Calculated properties

Crystal  Space group  Theory  Computed min. direct gap [eV]
BaIN₂P  C222₁, #20  HSE06  3.31
LiTi2Cl6  R3  r2SCAN+U+rVV10  0.97